With DD-RSH-CAM, we obtain for substitutional selenium on the oxygen site in α-NbO₂ (16f position, CN = 3 (Nb), average neighbour distance 2.04 Å) (remark: this charge state isn't settled) a distance from the Se atom to its nearest neighbour, Nb (charge +2) of 2.41 Å, a displacement of the Se atom from the lattice site (charge +2) of 0.12 Å, a distance from the Se atom to its nearest neighbour, Nb (charge 0) of 2.41 Å and a displacement of the Se atom from the lattice site (charge 0) of 0.12 Å.